DFT results

Formula; Case; Functional; Remark; Result
unpassivated GaAs(110) surface; "etch step (*AsF)(*F)GaF2 → the surface without it + GaF3(g) (GaF3 leaving; once the site has reacted with 3 F2), periodic surface cell, 1.35 nm² in area"; r2SCAN+rVV10; -; ZPE(separated products) − ZPE(reactants) -0.03 eV
amorphous InGaZnO4 with 6.9 OH per nm²; "F atom (in ClF; bonded to Cl; accepting an H bond from O) of reacted ClF3 (split into ClF2O (with O from the slab, on In) and F (on In)), coverage 0.86 per nm²"; r2SCAN ΔSCF on r2SCAN+rVV10 geometries; "its lab check passed, but had no case like this; one small patch, and a learned potential made the glass; the surface is metastable, as it has a lower form; other products may be lower; less sure, as electrons probably drifted into a level that the hole pulls down"; F 1s core-electron binding energy (CEBE) from the adsorbate-free substrate's vacuum level on a scale anchored to one measured line 689.29 eV
C dangling bond (backed by three C, a C on a Si site of the top layer) with N in place of the C near the interface of SiO2 on the polar faces of 4H-SiC (model 4); depth 1.1 Å in the 4H-SiC, SiO2 on Si-face (0001), interface 1; HISS; "one site in one model; shallow levels aren't counted"; "most stable defect charge state at the valence-band edge of 4H-SiC 1 e; thermodynamically stable charge state with the Fermi level at the 4H-SiC CBM 0.00 e"
zincblende Si0.5Ge0.5; defect pair of Ge-site P and a Si-site vacancy (P_Ge–V_Si), an ordered alloy, charge 0, spin 1/2, about Cs symmetry, nucleus: Si with 4 Ge at 2.40 to 2.41 Å, 6.1 Å from the atom with the most spin, mean of 2 alike; DD-PBE0 on HSE06 geometries; the isotropic part lacks core polarization; "²⁹Si isotropic hyperfine coupling constant -11.7 MHz; b(²⁹Si) (A∥ = a + 2b) -2.43 MHz"
the reaction ZnF* + H* → Zn* + HF* on Rh(111); -; r2SCAN+rVV10//rev-vdW-DF2; "the same calculation in rev-vdW-DF2 missed its lab check; the saddle is only one stage's, and another may be higher; DFT didn't follow the whole path; the slab's lower magnetic state isn't used; the top lies below the separated reactants or products"; activation energy Ea (reference: reactants adsorbed separately) 1.01 eV
H2O* + I* -> HI* + OH* step on the Al-terminated θ-CuAl2(001) slab; -; optB88-vdW//rev-vdW-DF2; the same calculation in rev-vdW-DF2 missed its lab check; activation energy Ea (reference: reactants adsorbed separately) 0.67 eV
clean (0001) surface of cobalt; "reaction Hf(NMe2)4 → Hf(NMe2)3* + NMe2* (Hf(NMe2)4 = tetrakis(dimethylamido)hafnium) at a full inhibitor layer of butanethiol (bound by BuSH → C4H9S* + ½ H2; 6.1 per nm²), less one molecule per cell,, surface cell area 1.47 nm², p = 10 Pa"; transition-state theory on r2SCAN+rVV10; "not checked against measurements; a structure isn't fully relaxed; a surface atom is drawn up, over an unknown barrier; from a constrained structure, not a true saddle; the final products' energy is unknown; with estimated vibrations"; "log10 of the net rate per site in s⁻¹ at 150 °C, ignoring competing reactions -50.9; log10 of the net rate per site in s⁻¹ at 250 °C, ignoring competing reactions -42.2; log10 of the net rate per site in s⁻¹ at 350 °C, ignoring competing reactions -36.3"
the gas-phase reaction SiCl3OC(CH3)(CHC(CH3)(O)) → SiCl3OC(CH3)(CHC(CH2)(O)) + H; -; a collision-limit estimate on r2SCAN-D4//PBE0-D3(BJ) with Lindemann falloff; not checked against measurements; decadic logarithm of the maximum rate coefficient in s⁻¹ at 300 °C in 100 Pa of N2 -16.6
Ti–Co pair (neutral atoms, isolated); lowest electronic state found, head-on collision, vs. center-of-mass energy; scalar-relativistic ωB97M-V; not checked against measurements; "minimum approach distance at an energy of 1000 eV 0.509 angstrom; minimum approach distance at an energy of 3000 eV 0.3449 angstrom"
the reaction CH2CCHCCH* → CHCCHCCH* + H* on Mo(110); -; harmonic transition-state theory on RPBE//rev-vdW-DF2; -; "log10 of the forward rate constant in s⁻¹ at 200 °C 11.9; log10 of the forward rate constant in s⁻¹ at 300 °C 12.2; log10 of the forward rate constant in s⁻¹ at 400 °C 12.4; common logarithm of the rate constant of the back reaction in s⁻¹ per site, at 300 °C and unit coverages 5.3; log10 of the reactive sticking coefficient at 300 °C 0.0"
gas-phase electron–AlCl(SH) collision process yielding the Al(SH)⁺ fragment ion, a neutral Cl atom and 2 free electrons; -; ωB97M-V//ωB97X-D3(BJ); not checked against measurements; thermochemical threshold Eth(0 K) 11.73 eV
reaction Ru(cymene)(tmm)(g) + 19 O2(g) → Ru(s) + 14 CO2(g) + 10 H2O(g); cymene: p-cymene, tmm: trimethylenemethane; ωB97M(2) with measured sublimation enthalpies; the same calculation in ωB97M-V missed its lab check; enthalpy of reaction at 298 K -81.85 eV